HSE06 ΔSCF on r²SCAN+rVV10 geometries predicts that an O atom (bonded to C, and to Al of the surface; accepting an H bond from O) of intact adsorbed acetylacetone (enol) on bare, unpassivated (11̄02) surface of the α polymorph of Al₂O₃ (θ = 0.82 nm⁻²) (remark: at best metastable, as a reacted form is lower) has an O 1s core-level binding energy (CLBE, from the surface's pre-adsorption vacuum level, aligned to one measured peak) of 538.29 eV and an O 1s binding energy shift relative to the substrate peak of 2.38 eV.
r²SCAN-D4/SMD//B3LYP-D4 predicts that the aqueous Si(SiH₃)₃-H + OH⁻ reaction (Si-H cleavage, Si cluster model) (with 4 extra explicit water molecules and 1 M etchant, via an associative route) (remark: this method missed its lab check; the change with temperature is unreliable) has a log10 of the pseudo-first-order Eyring rate constant per bond in s⁻¹ at 80 °C and 1 mol/L etchant of 1.8.